DFT results

α-cristobalite SiO2(101) with 4.9 single silanols per nm², N atom (in C10H24MoN3; bonded to C and Mo; accepting an H bond from O; one of 2 alike) of the adsorbed product of the step O-H* + Mo(NtBu)2(NMe2)2 → O-Mo(NtBu)2(NMe2)* + HNMe2, coverage 0.61 per nm²; PBEsol ΔSCF on r2SCAN+rVV10 geometries (remark: not checked against measurements; the product may have lower forms); core-level N 1s binding-energy shift (relative to N bonded to C and Mo in gaseous Mo(NtBu)2(NMe2)2) 0.69 eV
β-Si3N4(0001) with 6.0 NH2 and 6.0 NH per nm², N atom (in BClH2N; bonded to 2 H and B; donating an H bond to N) of the adsorbed product of the step N-BCl2* + NH3 → N-BCl(NH2)* + HCl (earlier: BCl3 binds at N-H and loses Cl as HCl), coverage 0.67 per nm²; PBEsol ΔSCF on r2SCAN+rVV10 geometries (remark: not checked against measurements; the product may have lower forms); XPS chemical shift of N 1s vs. N bonded to 3 H in NH3(g) -3.02 eV